Formula & Symmetry & Case & Method & Seebeck coefficient without doping at 300 K on which both models of scattering agree [μV/K] \\
\hline
Hg4Te3Se & P-43m & temperature: 300 & r2SCAN & -44 \\